Relaxed structures from a DFT study of the reaction Ru(CH2CHCH2)2(cod)* → Ru(CH2CHCH2)2* + cod* on Ru(0001) precovered with 10.1 H per nm²

They can include metastable forms and reference structures, such as a clean host or a free molecule. Learned potentials proposed many of the starting structures, and made any amorphous part.

A slab (H16Ru100), relaxed in rev-vdW-DF2 with the first 50 atoms held:
116
Lattice="13.5531 0 0 -6.7765 11.7373 0 0 0 27.5" pbc="T T F"
Ru 0 1.565 6
Ru 2.711 1.565 6
Ru 5.421 1.565 6
Ru 8.132 1.565 6
Ru 10.842 1.565 6
Ru -1.355 3.912 6
Ru 1.355 3.912 6
Ru 4.066 3.912 6
Ru 6.777 3.912 6
Ru 9.487 3.912 6
Ru -2.711 6.26 6
Ru 0 6.26 6
Ru 2.711 6.26 6
Ru 5.421 6.26 6
Ru 8.132 6.26 6
Ru -4.066 8.607 6
Ru -1.355 8.607 6
Ru 1.355 8.607 6
Ru 4.066 8.607 6
Ru 6.776 8.607 6
Ru -5.421 10.955 6
Ru -2.711 10.955 6
Ru 0 10.955 6
Ru 2.711 10.955 6
Ru 5.421 10.955 6
Ru 1.355 0.782 8.138
Ru 4.066 0.782 8.138
Ru 6.777 0.782 8.138
Ru 9.487 0.782 8.138
Ru 12.198 0.782 8.138
Ru 0 3.13 8.138
Ru 2.711 3.13 8.138
Ru 5.421 3.13 8.138
Ru 8.132 3.13 8.138
Ru 10.843 3.13 8.138
Ru -1.355 5.477 8.138
Ru 1.355 5.477 8.138
Ru 4.066 5.477 8.138
Ru 6.777 5.477 8.138
Ru 9.487 5.477 8.138
Ru -2.711 7.825 8.138
Ru 0 7.825 8.138
Ru 2.711 7.825 8.138
Ru 5.421 7.825 8.138
Ru 8.132 7.825 8.138
Ru -4.066 10.172 8.138
Ru -1.355 10.172 8.138
Ru 1.355 10.172 8.138
Ru 4.066 10.172 8.138
Ru 6.777 10.172 8.138
Ru 0.002 1.564 10.27
Ru 2.715 1.564 10.265
Ru 5.423 1.561 10.272
Ru 8.13 1.564 10.262
Ru 10.843 1.565 10.269
Ru -1.355 3.912 10.269
Ru 1.356 3.912 10.268
Ru 4.067 3.912 10.269
Ru 6.777 3.91 10.262
Ru 9.488 3.912 10.265
Ru -2.711 6.262 10.262
Ru 0 6.262 10.258
Ru 2.711 6.261 10.257
Ru 5.424 6.258 10.253
Ru 8.134 6.261 10.262
Ru -4.062 8.607 10.272
Ru -1.349 8.611 10.261
Ru 1.355 8.607 10.269
Ru 4.065 8.606 10.257
Ru 6.777 8.606 10.269
Ru 0 10.947 10.261
Ru -5.418 10.951 10.264
Ru -2.703 10.95 10.251
Ru 2.709 10.953 10.258
Ru 5.422 10.955 10.268
Ru 4.063 0.744 12.343
Ru 6.781 0.742 12.345
Ru -2.674 7.841 12.345
Ru 0 7.834 12.325
Ru 2.701 7.83 12.327
Ru -4.034 10.194 12.343
Ru -1.357 10.173 12.322
Ru 1.347 10.168 12.325
Ru 1.377 0.77 12.366
Ru 9.467 0.753 12.361
Ru 12.197 0.782 12.392
Ru 0 3.13 12.392
Ru 2.712 3.105 12.391
Ru 5.422 3.105 12.396
Ru 8.133 3.107 12.389
Ru 10.85 3.126 12.392
Ru -1.34 5.51 12.361
Ru 1.358 5.515 12.361
Ru 4.05 5.512 12.364
Ru 6.757 5.488 12.385
Ru 9.507 5.488 12.389
Ru 5.383 7.821 12.364
Ru 8.154 7.836 12.396
Ru 4.034 10.151 12.361
Ru 6.798 10.184 12.391
H 1.373 2.341 13.434
H 4.072 2.322 13.426
H 6.775 2.321 13.426
H 9.469 2.334 13.421
H 12.193 2.35 13.442
H -2.708 4.717 13.422
H 2.71 4.745 13.411
H 5.412 4.713 13.411
H 8.126 4.698 13.4
H 0.008 4.754 13.419
H 6.756 7.041 13.411
H -4.044 7.057 13.426
H -5.396 9.397 13.425
H 5.378 9.365 13.411
H -6.763 11.725 13.434
H 4.019 11.701 13.419
